Simulation summary

crystal	space group	system	method	remark	highest-frequency Γ mode without LO–TO splitting [1/cm]
FrNa2AsTe4	I-42m	-	PBEsol	without LO-TO splitting	228
Cs2SeI4	I4/mmm	+1.5% biaxial strain in the (001) plane	r2SCAN	without LO-TO splitting	136